First-principles data

amorphous Si28B6P4O75 (BPSG, 3 B : 2 P : 14 Si), one Ne atom, in the ring of 7 Si, 1 B, 3 P and 11 O atoms forming one cell's bottleneck, centered 2.42 Å from the closest atom of the undeformed glass, with a closest contact of 2.53 Å between Ne and O by transition-state theory on r2SCAN+rVV10 (remark: not checked against measurements; the glass is a bond-switching model; uncertain by an order of magnitude or more; a real film may be far more permeable) → log10 of the permeability in mol/(m s Pa) (that cell's, dilute gas, 25 °C) -15.7, log10 of the permeability in mol/(m s Pa) (that cell's, dilute gas, 200 °C) -14.8, log10 of the permeability in mol/(m s Pa) (that cell's, dilute gas, 400 °C) -14.4, log10 of the permeability in mol/(m s Pa) (that cell's, dilute gas, 900 °C) -13.8
CNH on the Ni/Si-terminated NiSi(010) surface (b < a < c setting) by RPBE//rev-vdW-DF2 (remark: the same calculation in rev-vdW-DF2 missed its lab check) → formation energy (against CH4(g), NH3(g) and H2(g)) 2.39 eV